Simulation summary

* rhombohedral Mo3 Ni1 Se8 [R-3]: MACE-MPA-0 (machine-learned potential) C44 56.01 GPa, Voigt-Reuss-Hill Poisson ratio ν_VRH 0.299, aggregate compressional wave velocity VP 4.686 km s⁻¹, transverse wave speed cT in a polycrystalline solid 2.508 km s⁻¹, θD from the mean sound velocity 312.8 K
* HfNiSi4 [R-3m]: DFT-PBEsol C44 94.64 GPa, direction-averaged ωp 3.492 eV, c-axis Drude plasma frequency 4.111 eV, ρ × λ (directional average) 19.90 10⁻¹⁶ Ω m², Voigt-Reuss-Hill Poisson ratio ν_VRH 0.284, aggregate compressional wave velocity VP 6.139 km s⁻¹
* tetragonal Al4 Cu3 Ti1 [P4/mmm]: SevenNet-l3i5 (machine-learned potential) (remark: doubtful: it relaxed to a cell whose proportions differ from the given one's by over 8%) C44 31.33 GPa, Voigt-Reuss-Hill Poisson ratio ν_VRH 0.365, aggregate compressional wave velocity VP 5.568 km s⁻¹, transverse wave speed cT in a polycrystalline solid 2.564 km s⁻¹, θD from the mean sound velocity 354.7 K
* hexagonal Hf1 P1 Rh1 [P-62m]: MACE-MPA-0 (machine-learned potential) C44 90.22 GPa, Voigt-Reuss-Hill Poisson ratio ν_VRH 0.322, aggregate compressional wave velocity VP 5.020 km s⁻¹, transverse wave speed cT in a polycrystalline solid 2.574 km s⁻¹, θD from the mean sound velocity 346.7 K
* trigonal Cl6 Cs2 Ga1 Li1 [P-3m1]: PET-OMat-S (machine-learned potential) C44 2.26 GPa, Voigt-Reuss-Hill Poisson ratio ν_VRH 0.299, aggregate compressional wave velocity VP 2.417 km s⁻¹, transverse wave speed cT in a polycrystalline solid 1.293 km s⁻¹, θD from the mean sound velocity 139.3 K
* tetragonal Br4 Ca1 Cs1 Rb1 [I4mm]: PET-MAD-S 1.6 (machine-learned potential) C44 3.45 GPa, Voigt-Reuss-Hill Poisson ratio ν_VRH 0.309, aggregate compressional wave velocity VP 2.665 km s⁻¹, transverse wave speed cT in a polycrystalline solid 1.401 km s⁻¹, θD from the mean sound velocity 135.9 K
* rhombohedral Ge1 I3 Tl1 [R-3]: PET-OMat-S (machine-learned potential) C44 5.31 GPa, Voigt-Reuss-Hill Poisson ratio ν_VRH 0.271, aggregate compressional wave velocity VP 1.408 km s⁻¹, transverse wave speed cT in a polycrystalline solid 0.789 km s⁻¹, θD from the mean sound velocity 73.84 K
* tetragonal Al3 P1 Te2 [I4/mmm]: DFT-r2SCAN C44 10.00 GPa, Voigt-Reuss-Hill Poisson ratio ν_VRH 0.224
* tetragonal C1 Hf1 N1 Nb1 [P4/mmm]: PET-OMAD-S (machine-learned potential) C44 108.0 GPa, Voigt-Reuss-Hill Poisson ratio ν_VRH 0.250, aggregate compressional wave velocity VP 6.525 km s⁻¹, transverse wave speed cT in a polycrystalline solid 3.768 km s⁻¹, θD from the mean sound velocity 555.8 K
* tetragonal Al1 Ba3 O5 [I4/mcm]: MACE-MPA-0 (machine-learned potential) C44 8.90 GPa, Voigt-Reuss-Hill Poisson ratio ν_VRH 0.385, aggregate compressional wave velocity VP 4.077 km s⁻¹, transverse wave speed cT in a polycrystalline solid 1.763 km s⁻¹, θD from the mean sound velocity 227.6 K
* rhombohedral Cd4 S3 Se2 Zn1 [R3m]: PET-OMAD-S (machine-learned potential) C44 15.03 GPa, Voigt-Reuss-Hill Poisson ratio ν_VRH 0.362, aggregate compressional wave velocity VP 4.004 km s⁻¹, transverse wave speed cT in a polycrystalline solid 1.864 km s⁻¹, θD from the mean sound velocity 214.0 K
* rhombohedral Bi2 Cd1 K4 [R-3m]: PET-OMat-S (machine-learned potential) C44 3.51 GPa, Voigt-Reuss-Hill Poisson ratio ν_VRH 0.265, aggregate compressional wave velocity VP 2.246 km s⁻¹, transverse wave speed cT in a polycrystalline solid 1.270 km s⁻¹, θD from the mean sound velocity 115.1 K
* rhombohedral H2 Hf1 Se1 [R3m]: PET-OMAD-S (machine-learned potential) C44 77.82 GPa, Voigt-Reuss-Hill Poisson ratio ν_VRH 0.195, aggregate compressional wave velocity VP 5.200 km s⁻¹, transverse wave speed cT in a polycrystalline solid 3.200 km s⁻¹, θD from the mean sound velocity 464.5 K
* tetragonal Ni3 Pd1 [I4/mmm]: MACE-MPA-0 (machine-learned potential) C44 113.0 GPa, Voigt-Reuss-Hill Poisson ratio ν_VRH 0.312, aggregate compressional wave velocity VP 5.605 km s⁻¹, transverse wave speed cT in a polycrystalline solid 2.927 km s⁻¹, θD from the mean sound velocity 424.6 K
* MgZrRh [P4/nmm]: PET-OMat-S (machine-learned potential) C44 65.25 GPa, Voigt-Reuss-Hill Poisson ratio ν_VRH 0.247, aggregate compressional wave velocity VP 4.781 km s⁻¹, transverse wave speed cT in a polycrystalline solid 2.772 km s⁻¹, θD from the mean sound velocity 346.9 K
* rhombohedral Al5 As1 Bi2 Sb2 [R3m]: PET-OMAD-S (machine-learned potential) C44 23.77 GPa, Voigt-Reuss-Hill Poisson ratio ν_VRH 0.267, aggregate compressional wave velocity VP 4.061 km s⁻¹, transverse wave speed cT in a polycrystalline solid 2.291 km s⁻¹, θD from the mean sound velocity 247.3 K
* trigonal C4 Si3 Ti1 [P3m1]: PET-OMAD-S (machine-learned potential) C44 60.44 GPa, Voigt-Reuss-Hill Poisson ratio ν_VRH 0.272, aggregate compressional wave velocity VP 9.904 km s⁻¹, transverse wave speed cT in a polycrystalline solid 5.539 km s⁻¹, θD from the mean sound velocity 825.7 K
* trigonal As1 La1 Mn1 O6 [P312]: PET-OMat-S (machine-learned potential) C44 49.63 GPa, Voigt-Reuss-Hill Poisson ratio ν_VRH 0.331, aggregate compressional wave velocity VP 6.400 km s⁻¹, transverse wave speed cT in a polycrystalline solid 3.216 km s⁻¹, θD from the mean sound velocity 460.9 K
* IrPt2Zn [P4/mmm]: PET-MAD-S 1.6 (machine-learned potential) C44 110.0 GPa, Voigt-Reuss-Hill Poisson ratio ν_VRH 0.337, aggregate compressional wave velocity VP 4.294 km s⁻¹, transverse wave speed cT in a polycrystalline solid 2.132 km s⁻¹, θD from the mean sound velocity 291.6 K
* trigonal Al5 Ga1 N4 P2 [P3m1]: PET-OMAD-S (machine-learned potential) C44 63.13 GPa, Voigt-Reuss-Hill Poisson ratio ν_VRH 0.293, empirically estimated Vickers hardness 9.963 GPa, aggregate compressional wave velocity VP 8.178 km s⁻¹, transverse wave speed cT in a polycrystalline solid 4.426 km s⁻¹, θD from the mean sound velocity 621.4 K
* tetragonal Mo2 Ni1 Ru1 [P4/mmm]: PET-OMat-S (machine-learned potential) C44 159.2 GPa, Voigt-Reuss-Hill Poisson ratio ν_VRH 0.313, aggregate compressional wave velocity VP 6.219 km s⁻¹, transverse wave speed cT in a polycrystalline solid 3.243 km s⁻¹, θD from the mean sound velocity 449.1 K
* trigonal As1 Cs1 Ge1 [P3m1]: PET-OMat-S (machine-learned potential) C44 13.85 GPa, Voigt-Reuss-Hill Poisson ratio ν_VRH 0.358, aggregate compressional wave velocity VP 2.708 km s⁻¹, transverse wave speed cT in a polycrystalline solid 1.272 km s⁻¹, θD from the mean sound velocity 133.7 K
* K2PbSnSb2 [P3m1]: PET-OMat-S (machine-learned potential) C44 10.83 GPa, Voigt-Reuss-Hill Poisson ratio ν_VRH 0.262, aggregate compressional wave velocity VP 2.682 km s⁻¹, transverse wave speed cT in a polycrystalline solid 1.522 km s⁻¹, θD from the mean sound velocity 148.9 K
* trigonal Cl2 Se1 Zn2 [P-3m1]: SevenNet-0+D3(BJ) (machine-learned potential) C44 8.36 GPa, Voigt-Reuss-Hill Poisson ratio ν_VRH 0.320
* trigonal Al1 Ga1 N1 P1 [P3m1]: DFT-PBEsol C44 48.33 GPa, Voigt-Reuss-Hill Poisson ratio ν_VRH 0.300, empirically estimated Vickers hardness 7.649 GPa, aggregate compressional wave velocity VP 6.818 km s⁻¹, transverse wave speed cT in a polycrystalline solid 3.646 km s⁻¹, θD from the mean sound velocity 486.9 K
* rhombohedral Mn1 Ti2 V3 [R-3m]: PET-OMat-S (machine-learned potential) C44 45.93 GPa, Voigt-Reuss-Hill Poisson ratio ν_VRH 0.367, aggregate compressional wave velocity VP 6.098 km s⁻¹, transverse wave speed cT in a polycrystalline solid 2.799 km s⁻¹, θD from the mean sound velocity 386.5 K
* hexagonal Mo3 N5 Ta2 [P-6m2]: PET-OMat-S (machine-learned potential) C44 144.3 GPa, Voigt-Reuss-Hill Poisson ratio ν_VRH 0.290, aggregate compressional wave velocity VP 7.135 km s⁻¹, transverse wave speed cT in a polycrystalline solid 3.879 km s⁻¹, θD from the mean sound velocity 588.6 K
* cubic Ca2 Cu1 Si1 [Fm-3m]: DFT-HSE06 C44 42.39 GPa, Voigt-Reuss-Hill Poisson ratio ν_VRH 0.279, aggregate compressional wave velocity VP 5.027 km s⁻¹, transverse wave speed cT in a polycrystalline solid 2.784 km s⁻¹, θD from the mean sound velocity 325.9 K
* Na2Zn2GeSn [P-6m2]: DFT-PBEsol C44 17.65 GPa, Voigt-Reuss-Hill Poisson ratio ν_VRH 0.234, aggregate compressional wave velocity VP 3.743 km s⁻¹, transverse wave speed cT in a polycrystalline solid 2.205 km s⁻¹, θD from the mean sound velocity 265.8 K
* rhombohedral C1 Ge1 Si8 [R3m]: PET-OMat-S (machine-learned potential) C44 55.16 GPa, Voigt-Reuss-Hill Poisson ratio ν_VRH 0.238, empirically estimated Vickers hardness 8.559 GPa, aggregate compressional wave velocity VP 7.737 km s⁻¹, transverse wave speed cT in a polycrystalline solid 4.535 km s⁻¹, θD from the mean sound velocity 564.6 K
* tetragonal Hg4 Se4 Te1 Zn1 [I-4m2]: MACE-MPA-0 (machine-learned potential) C44 22.12 GPa, Voigt-Reuss-Hill Poisson ratio ν_VRH 0.343, aggregate compressional wave velocity VP 2.908 km s⁻¹, transverse wave speed cT in a polycrystalline solid 1.422 km s⁻¹, θD from the mean sound velocity 152.1 K
* tetragonal As1 Bi2 In4 P1 [P-42m]: DFT-r2SCAN C44 25.95 GPa, Voigt-Reuss-Hill Poisson ratio ν_VRH 0.301, aggregate compressional wave velocity VP 3.454 km s⁻¹, transverse wave speed cT in a polycrystalline solid 1.844 km s⁻¹, θD from the mean sound velocity 192.3 K